{"compound": "tetragonal hafnium oxide", "method": "PBEsol", "remark": "doubtful: it includes the strain energy of another functional's geometry", "energy relative to the Pca21 structure [meV/atom]": 24.16}